First-principles data

| Crystal | Space group | Case | Theory | Remark | Result |
|---|---|---|---|---|---|
| V11Ru | Immm | (001) surface, 18.7 Å film | DFT-HSE06 | - | work function φ 5.0 eV |
| ZrTaC2 | No. 59 | (0 1 0)-oriented surface, 9.1 Å film | DFT-r2SCAN | - | γ_surf 1.5 J m-2 |
| YTe2 | No. 12 | - | DFT (LDA) | - | theoretical band gap 0.0 eV |
| Y8IrZn2 | C2/m | (110) surface, 9.6 Å film | DFT-r2SCAN | - | density of electronic states g(E) within roughly 0.2 eV on either side of the Fermi level 1.090 states/eV per atom |
| MgIn5Se8 | No. 119 | neutral indium vacancy (6-fold site), 28-atom cell, from the pure elements | DFT (LDA) | doubtful: it includes the strain energy of another functional's geometry | E_form 2.4 eV |
| WMoSe2Te2 | No. 12 | - | rev-vdW-DF2 | - | ΔE_f -0.4 eV atom⁻¹ |
| TiMo2GaC2 | No. 194 | neutral gallium on the titanium site, 48-atom cell | r2SCAN-L | - | density of electronic states g(E) within roughly 0.4 eV on either side of the Fermi level 0.451 states/eV per atom |
| In3GaTe2Se2 | No. 156 | neutral gallium vacancy (site 1 of 2), 48-atom cell, from the pure elements | rVV10 | - | E_form 2.1 eV |